{"formula": "Pd2Ga on InGaAs2(110)", "xc": "DFT-r2SCAN", "interfacial energy γ [J/m2]": 0.68}
{"formula": "V2C/diamond (100)", "xc": "DFT-r2SCAN", "interfacial energy γ [J/m2]": 4.18}
{"formula": "Sc3RuC4/diamond (110)", "xc": "DFT-r2SCAN", "interfacial energy γ [J/m2]": 2.83}
{"formula": "Zr2Si/Si (110), with Se segregation", "xc": "DFT-r2SCAN", "interfacial energy γ [J/m2]": 0.47}
{"formula": "CaSi/Si (111), with Be segregation", "xc": "DFT-r2SCAN", "interfacial energy γ [J/m2]": 0.69}
{"formula": "YGa on β-Ga2O3(100)", "xc": "DFT-r2SCAN", "interfacial energy γ [J/m2]": -4.31}
{"formula": "NbGe2/AlN (0001)", "xc": "DFT-r2SCAN", "interfacial energy γ [J/m2]": 2.49}
{"formula": "PtSi/Si (111), with N segregation", "xc": "DFT-r2SCAN", "interfacial energy γ [J/m2]": 0.45}